Simulation summary

BiLu15O16Se8 (Cm, no. 8)
functional: r2SCANh
theoretical E_gap with SO coupling: 2.65 eV
volumetric mass density: 9.42 g/cm³
formation energy ΔE_cp relative to the most competing phases: 39 meV atom⁻¹